The band of the Si-Cl stretch of Cl bonded to Si (mixed with the motion of the slab's own bonds; one mode per cell) on Si(111), with one Cl on each top Si atom (1.2 nm² cell) was studied in PBEsol (remark: not checked against measurements), where its infrared intensity (per cell, field normal to the surface) equals 70 km/mol.
The band of the Si-N stretch of NH2 bonded to Si (mixed with the motion of the slab's own bonds; one mode per cell) at the reacting site before the step N-H* + SiMe3(NMe2) → N-SiMe3* + HNMe2 on SiO2(101) (α-cristobalite, 4.9 NH2/nm²) (1.6 nm² per periodic cell) was studied in r2SCAN+rVV10 (remark: not checked against measurements; one of several forms of this termination), where its infrared intensity (per cell, field normal to the surface) equals 54 km/mol.
The band of the umbrella of CH3 bonded to O (3 modes per cell) at the reacting site after the step N-H* + Hf(OMe)4 → N-Hf(OMe)3* + MeOH on β-Si3N4(0001) covered with NH2 (6.0 nm⁻²) and NH (6.0 nm⁻²) (1.5 nm² per periodic cell) was studied in rev-vdW-DF2 (remark: not checked against measurements; the product may have lower forms), where its infrared intensity (per cell, field normal to the surface) equals 2.2 km/mol.